Calculated properties

A surface Rh atom (bonded to 9 Rh, and to Xe of the adsorbate; level with the adsorbate-free surface's top heavy atom) beside reacted XeF2 (split into Xe (on Rh) and 2 × F (on Rh)) on Rh(111) (clean surface) (coverage = 1.01/nm2) was studied in PBEsol ΔSCF on r²SCAN+rVV10 geometries (remark: its lab check passed, but had no case like this; other products may be lower), where its Rh 3d5/2 binding energy (referenced to the Fermi level, calibrated to one measured line) equals 306.78 eV and its EB(Rh 3d5/2) − EB(substrate Rh 3d5/2) equals -0.44 eV.